crystal & space group & case & functional & E_surf [J/m²] \\
\hline
scheelite-type hafnium(IV) silicate & I41/a & (103) surface & r2SCAN+rVV10 & 1.81 \\
C54 TiGe2 & Fddd & (010) surface & r²SCAN & 1.31 \\
Pb2TeI2 & P-3m1 & (0001) surface & r2SCAN+rVV10 & 0.10 \\
orthorhombic thallic chloride & Pnnm & (011) surface & r2SCAN+rVV10 & 0.24 \\
ZrVAs & I4/mmm & (001) surface & r2SCAN+rVV10 & 1.86 \\
Pd9P & P-62m & (11-21) surface & r²SCAN & 1.53 \\
tetragonal Al2Ir2Sr & P4/nmm & (100) surface & r²SCAN & 1.51 \\
rhombohedral Zr4NaSe5 & R3m & (0001) surface, alternate slab termination & r²SCAN & 0.84 \\